First-principles data

According to transition-state theory on optB88-vdW//r2SCAN+rVV10, (1-ethyl-1,4-cyclohexadiene)(ethylbenzene)ruthenium adsorbed on a full inhibitor layer of trimethoxy(propyl)silane (bound by Si(nPr)(OMe)3 + H* → SiC5H13O2* + CH4O; 2.8 per nm²), less one molecule per cell, on amorphous SiO2 with 4.1 OH per nm² (1.45 nm² cell) (remark: not checked against measurements; one patch of a glass that a learned potential made; the slab has a lower form; with estimated vibrations) has an Arrhenius activation energy for molecular desorption (250 °C) of 1.23 eV, a log10 of the molecular desorption rate constant in s⁻¹ at 150 °C of 4.5, a log10 of the molecular desorption rate constant in s⁻¹ at 250 °C of 7.3 and a log10 of the molecular desorption rate constant in s⁻¹ at 350 °C of 9.1.